compound & space group & theory & mass density [g/cm³] & energy above the lowest-energy combination of other phases [meV per atom] & cohesive energy [eV/atom] \\
\hline
orthorhombic InAgK$_{2}$P$_{2}$ & Ibam & r²SCAN+rVV10 & 3.73 & 39 & 2.88 \\